DFT results

formula  symmetry  system  method  remark  result
MoZrSiGe  No. 25  -  PET-OMAD-S (machine-learned potential)  doubtful: it relaxed to a cell whose proportions differ from the given one's by over 8%  ΔE_f -0.4 eV/atom
GaIr2Zr  No. 139  constrained to the TiIr2Ga lattice  PET-OMat-S (machine-learned potential)  -  lowest zone-center optical phonon frequency (negative if imaginary) 143.8 cm^-1
CrSe2  No. 164  -  r²SCAN  -  net magnetic moment μ 0.8 Bohr magnetons per atom
ordered WSe1.5Te0.5  No. 187  -  GGA-PBEsol  -  hole effective mass m_h* harmonically averaged over directions 0.727 m_e
Ba2HfZrO6  Fm-3m  at 5 GPa  MS1  -  volume 14 Å3/atom
Ga2AgPd2Sc  No. 164  -  HSE  doubtful: it includes the strain energy of another functional's geometry  ΔE_f -0.7 eV/atom
ordered BaZn2Al0.5Ga0.5In  No. 38  -  PET-MAD-S 1.6 (machine-learned potential)  -  volume 24 Å3/atom
AuAsS  No. 8  -  DFT-LDA  doubtful: it relaxed to a cell whose proportions differ from the given one's by over 8%  volume 19 Å3/atom